r2SCAN+rVV10 run on amorphous germanium-arsenic-selenium (31 at.% Ge, 28 at.% As and 41 at.% Se) (remark: a learned potential made the glass) finished: gravimetric density = 4.572 g/cm³, Young's modulus E = 25.354 GPa, mean coordination number = 2.893, bond length (mean) = 2.441 Å, ΔE_form = -0.073 eV per atom
r2SCAN+rVV10 run on amorphous germanium-tellurium-selenium (36 at.% Ge, 32 at.% Te and 32 at.% Se) (remark: a learned potential made the glass) finished: gravimetric density = 4.832 g/cm³, Young's modulus E = 19.009 GPa, mean coordination number = 2.727, bond length (mean) = 2.525 Å, ΔE_form = -0.066 eV per atom
r2SCAN run on TaIr metallic glass (remark: a learned potential made the glass; some cells are partly ordered) finished: specific mass = 18.6 g/cm³
r2SCAN run on iron-cobalt-phosphorus metallic glass (62 at.% Fe, 18 at.% Co and 20 at.% P) (remark: a learned potential made the glass) finished: gravimetric density = 7.355 g/cm³, mean coordination number = 12.19, bond length (mean) = 2.541 Å, ΔE_form = -0.122 eV per atom
r2SCAN+rVV10 run on a-Hf27.1Y9.5O53.2N10.1 (remark: a learned potential made the glass) finished: gravimetric density = 8.503 g/cm³, Young's modulus E = 135.666 GPa, average cation coordination = 6.193, bond length (mean) = 2.172 Å, ΔE_form = -3.413 eV per atom
r2SCAN+rVV10 run on amorphous germanium-sulfur (32 at.% Ge and 68 at.% S) (remark: a learned potential made the glass) finished: specific mass = 2.58 g/cm³
r2SCAN+rVV10 run on a-HfO₂-TiO₂-WO₃ (33 mol% TiO₂ and 17 mol% WO₃, balance HfO₂) (remark: a learned potential made the glass) finished: specific mass = 7.01 g/cm³
r2SCAN+rVV10 run on amorphous Ge30As7S35Te28 (remark: a learned potential made the glass) finished: gravimetric density = 4.104 g/cm³, Young's modulus E = 19.320 GPa, mean coordination number = 2.670, bond length (mean) = 2.427 Å, ΔE_form = -0.110 eV per atom
r2SCAN run on cobalt-chromium-boron-phosphorus metallic glass (72 at.% Co, 5 at.% Cr, 12 at.% B and 11 at.% P) (remark: a learned potential made the glass) finished: specific mass = 8.01 g/cm³
r2SCAN run on iron-cobalt-boron metallic glass (74 at.% Fe, 11 at.% Co and 15 at.% B) (remark: a learned potential made the glass) finished: gravimetric density = 7.545 g/cm³, mean coordination number = 12.28, bond length (mean) = 2.498 Å, ΔE_form = 0.046 eV per atom
r2SCAN+rVV10 run on a-Hf25.2Al9.8O65 (remark: a learned potential made the glass) finished: specific mass = 8.18 g/cm³
r2SCAN run on amorphous Fe70Co17B8Hf5 (remark: a learned potential made the glass) finished: specific mass = 8.31 g/cm³
r2SCAN+rVV10 run on a-Si29.1La7.7O49.9N13.3 (remark: a learned potential made the glass) finished: gravimetric density = 3.582 g/cm³, Young's modulus E = 97.494 GPa, average cation coordination = 4.638, bond length (mean) = 1.933 Å, ΔE_form = -2.703 eV per atom
r2SCAN+rVV10 run on amorphous Si39Ge26Te35 (remark: a learned potential made the glass) finished: gravimetric density = 4.415 g/cm³, Young's modulus E = 43.123 GPa, mean coordination number = 3.297, bond length (mean) = 2.496 Å, ΔE_form = 0.109 eV per atom
r2SCAN+rVV10 run on a-Si17.4Ba8.7P8.7O65.2 (remark: a learned potential made the glass) finished: specific mass = 3.30 g/cm³
r2SCAN+rVV10 run on a-Sn23.9Mg10.8Ga2.6O62.6 (remark: a learned potential made the glass) finished: specific mass = 5.79 g/cm³
r2SCAN+rVV10 run on a-In22.3Ga6.9Zn6.9Si4.5O59.5 (remark: a learned potential made the glass) finished: gravimetric density = 5.989 g/cm³, Young's modulus E = 103.502 GPa, average cation coordination = 4.992, bond length (mean) = 2.048 Å, ΔE_form = -1.950 eV per atom
r2SCAN+rVV10 run on a-Si26.1Ca9.4Zr5.3O33.2N26 (remark: a learned potential made the glass) finished: specific mass = 3.27 g/cm³
r2SCAN run on iron-cobalt-boron-carbon metallic glass (44 at.% Fe, 30 at.% Co, 21 at.% B and 5 at.% C) (remark: a learned potential made the glass) finished: gravimetric density = 7.583 g/cm³, mean coordination number = 11.815, bond length (mean) = 2.413 Å, ΔE_form = 0.044 eV per atom
a learned potential run on amorphous Al50Ta33Si10Sr7 oxide finished: specific mass = 4.763 g/cm³, atomic density (N) = 73.094 atoms/nm³, mean coordination of the cations = 4.916
r2SCAN+rVV10 run on amorphous As28Ge8Te40Se24 (remark: a learned potential made the glass) finished: specific mass = 5.01 g/cm³
r2SCAN+rVV10 run on amorphous tin-germanium-tellurium (8 at.% Sn, 24 at.% Ge and 68 at.% Te) (remark: a learned potential made the glass) finished: gravimetric density = 5.547 g/cm³, Young's modulus E = 22.239 GPa, mean coordination number = 2.727, bond length (mean) = 2.755 Å, ΔE_form = 0.022 eV per atom
r2SCAN+rVV10 run on a-Bi19.4Pb16.7Ba9O54.9 (remark: a learned potential made the glass) finished: specific mass = 7.46 g/cm³
r2SCAN+rVV10 run on a-Si23.8Na8.7Sr4.4Y2.8O60.4 (remark: a learned potential made the glass) finished: gravimetric density = 2.838 g/cm³, Young's modulus E = 58.710 GPa, average cation coordination = 4.746, bond length (mean) = 2.036 Å, ΔE_form = -2.989 eV per atom